First-principles data

compound  symmetry  case  theory  remark  result  observed
ZrNi2P2  I4/mmm  -  HSE06  -  E$_f$ -0.98 eV per atom  -
Zr$_2$MoPd  P4/mmm  in the unit cell of Ti$_2$MoPd  AM05  -  average DOS within approximately ±0.2 eV of the Fermi level 0.542 states/eV per atom; ⟨v$_F$⟩ 3.632 10⁵ m/s  -
MgZrNi$_4$  F$\bar{4}$3m  -  GGA-PBEsol  -  lowest zone-center optical phonon frequency (negative if imaginary) 116.8 cm^-1; electron-phonon coupling constant λ 0.118; conduction-electron mean free path at 300 K 9.329 nm  -
MgAg$_5$  P$\bar{6}$2m  -  HSE06  -  theoretical band-gap energy 0.00 eV  -
RbGeH$_2$  C2  -  N12-SX  -  theoretical min. direct gap 2.812 eV; m$_h$* (harmonic average over directions) 1.898 m0  -
Sr$_2$Ca$_4$TeSe$_5$  C2  -  GGA-PBEsol  -  static dielectric constant 12.5  -
NiCuTe  P4/nmm  -  MACE-MPA-0 (machine-learned potential)  -  lowest zone-center optical phonon frequency (negative if imaginary) 45.22 cm^-1  -
AsP$_3$Te$_6$  Cm  -  rVV10  -  Hill shear modulus 17.81 GPa; E$_{VRH}$ 44.19 GPa; frequency of the highest optical mode at Γ in the computed cell 267.8 cm^-1; enthalpy of mixing ΔH$_{mix}$ from the C2/m end members As$_2$Te$_3$ and P$_2$Te$_3$ 2.952 meV per atom; ν$_H$ 0.241  -
NaInSnF$_6$  P312  (0001) in-plane biaxial strain of +1%  r²SCAN  without LO-TO splitting  highest-frequency Γ mode without LO–TO splitting 543 cm^-1  -
TaPt$_2$  Cmcm  -0.75% strain applied along the [100] axis  GGA-PBEsol  -  lowest zone-center optical phonon frequency (negative if imaginary) -43.15 cm^-1  -
Cd$_2$Mg$_2$ZnSe$_5$  R3m  -  revTPSS  doubtful: it includes the strain energy of another functional's geometry  E$_f$ -0.86 eV per atom  -
Nb$_2$IrRh  P4/mmm  -  r²SCAN  -  ρ$_{calc}$ 12.68 g/cm3; mean NN distance 2.792 Å; length of lattice vector a 2.856 Å; c-axis length 7.722 Å; avg. NN distance at the Rh site (12 neighbors) 2.816 Å  -
Ni$_2$InSb  P$\bar{6}$m2  -  HSE06  -  E$_f$ -0.25 eV per atom  -
SeO$_2$  Ama2  -  GGA-PBEsol  -  theoretical min. direct gap 3.845 eV  -
RaAlInBr6  R3  -  SOGGA  doubtful: it includes the strain energy of another functional's geometry  E$_f$ -1.35 eV per atom  -
Ta2WRu  F-43m  -  HSE06  -  theoretical band-gap energy 0.00 eV  -
MgTiRuIr  F$\bar{4}$3m  +2% biaxial strain in (111), no Poisson relaxation  r2SCAN+rVV10  -  theoretical band-gap energy 0.00 eV  -
Be$_2$Hg$_2$ZnS$_5$  I$\bar{4}$m2  -1.2% strain applied along the [110] axis  PET-MAD-S 1.6 (machine-learned potential)  -  E(ε) − E(0) 0.475 meV per atom; uniaxial stress (tension positive) -0.670 GPa  -
SrAu$_4$P$_2$  R$\bar{3}$m  -  GGA-PBEsol  -  elastic stiffness constant C$_{33}$ 105.8 GPa; elastic stiffness constant C$_{44}$ 16.20 GPa; ν$_H$ 0.413; v$_L$ (polycrystal) 3.095 km/s; transverse sound velocity v$_t$ of the polycrystalline aggregate 1.189 km/s; Θ$_D$ (elastic) 149.8 K  -
CaRhP  P6$_3$/mmc  in the unit cell of CaAuP  WC  -  net spin moment 0.00 μ_B/atom  -
Sc$_2$GaN$_3$  C2/m  in the unit cell of Sc$_2$InN$_3$  HSE06  -  theoretical band-gap energy 1.75 eV  -
NbW$_3$  Fm$\bar{3}$m  -  GGA-PBEsol  -  E$_f$ -0.07 eV per atom  -
BaSrGa$_2$Al$_2$  P4mm  -  GGA-PBEsol  doubtful  average DOS within approximately ±0.2 eV of the Fermi level 0.218 states/eV per atom  -
TaTi$_3$Si$_4$  Pm  -  rMS-RPBEl  -  E$_f$ -0.67 eV per atom  -
LiAl3As2Se2  P-4m2  -  GGA-PBEsol  -  m$_h$* (harmonic average over directions) 0.402 m0; Hill shear modulus 24.94 GPa; E$_{VRH}$ 64.46 GPa; elastic stiffness constant C$_{11}$ 107.8 GPa; elastic stiffness constant C$_{12}$ 19.85 GPa  -
Sn$_3$Be$_3$Se$_4$Te$_2$  P3m1  -  GGA-PBEsol  -  E$_f$ -0.30 eV per atom  -
LiAgB$_2$Te$_4$  I$\bar{4}$  -  HSE06  -  theoretical min. direct gap 2.074 eV  -
CuAgCdSiS$_2$Te$_2$  C2  -  PET-OMat-S (machine-learned potential)  without LO-TO splitting  highest-frequency Γ mode without LO–TO splitting 425 cm^-1  -
RuPt  P4/mmm  -  r2SCAN+rVV10  -  average DOS within approximately ±0.4 eV of the Fermi level 1.280 states/eV per atom  -
Mo6PtRh  Pm-3  -  r2SCAN+rVV10  doubtful  average DOS within approximately ±0.2 eV of the Fermi level 1.034 states/eV per atom  -
MnNiIrPt  Pmmm  in the unit cell of VNiIrPt  HSE06  -  theoretical band-gap energy 0.00 eV  -
SrTa$_2$O$_6$  C2/m  [100]–[010] shear strain: +1.2%  GGA-PBEsol  -  theoretical min. direct gap 4.138 eV  unstrained SrTa2O6 (orthorhombic, Pnma): band gap 4.4 eV